Computed values

formula & space group & system & method & CBM effective mass [m_0] \\
\hline
monoclinic Li2CdSiO4 & C2/m & +1.2% biaxial strain parallel to (001) & GGA-PBE & 0.41 \\